DFT results

The band of the O-H stretch of weakly hydrogen-bonded OH bonded to Si (the higher in wavenumber of 2 such; one mode per cell) at the reacting site before the step In-O-H* + HfCl4 → In-O-HfCl3* + HCl (earlier: InMe3 binds at O-H and loses Me as CH4, then H2O replaces the grafted group's Me with OH, releasing CH4 (twice)) on α-cristobalite SiO2(101) with 4.9 single silanols per nm² (1.6 nm² cell) was studied in r2SCAN+rVV10 (remark: such values missed their lab check in r2SCAN+rVV10), where its harmonic frequency equals 3768 1/cm and its harmonic frequency ω of the deuterated analog (D for H) equals 2745 1/cm.